With r2SCAN on r2SCAN+rVV10 geometries, we obtain for a substrate-free ZrO₂ film 6 cation layers thick, cut parallel to the (1̄11) plane of the monoclinic P21/c crystal (with 2 H2O taken up on each face, doped with 1 Ge for Zr per 44 Å² cell, dopants in the middle layers) (remark: not checked against measurements) a reaction energy for Ge doping that consumes rutile GeO₂ and yields monoclinic ZrO₂ of 1.101 eV per Ge.